[r²SCAN] Pb₄SnS₃Te₂ in I4mm, (0 1 0)-oriented surface, 6.2 Å thick film: electron affinity = 3.04 eV
[r²SCAN] BaSnS₂ in P2₁/c: shortest distance between two atoms = 2.534 Å
[PBEsol] SnSiO₄ in Cmmm: lattice constant a = 6.273 Å, lattice constant b = 6.435 Å, lattice constant c = 2.954 Å
[PBE0@PBE] Li₄PCl in R3̄m, (112̄0)-oriented surface, 8.4 Å thick film: ionization potential = 4.85 eV
[r²SCAN+rVV10] orthorhombic ruthenium diboride, (1 0 0)-oriented surface, 4.3 Å thick film (remark: doubtful: it includes the strain energy of another functional's geometry): surface energy = 3.14 J/m2
[WC] GeHfO₄ in P6₃mc, (101̄0)-oriented surface, 5.2 Å thick film: ionization potential = 5.66 eV
[PET-OMAD-S (machine-learned potential)] MgAgLuB₆ in Amm2: bulk modulus = 159 GPa
[LDA] MnIrSi in Pnma: density = 11.66 g/cm³, mean distance to the nearest neighbour = 2.386 Å, lattice constant a = 5.782 Å, lattice constant b = 3.801 Å, lattice constant c = 7.135 Å, mean distance from Ir to its 4 nearest neighbours = 2.362 Å
[r²SCAN] CuGaAl in F-43m, neutral Cu vacancy, 24-atom cell, from the pure elements: formation energy = 1.27 eV
[LDA] RuNiGe₂ in P2₁, (1 0 0)-oriented surface, 14.1 Å thick film: density of states within about 0.2 eV of the Fermi level = 0.433 states/eV per atom
[RPBE] Mn3Ir in P63/mmc, (10-10) surface, 8.9 Å film (remark: doubtful): surface energy = 2.48 J/m2
[PBEsol] AgCu in C2/m, (0 0 1)-oriented surface, 17.2 Å thick film: surface energy = 1.29 J/m2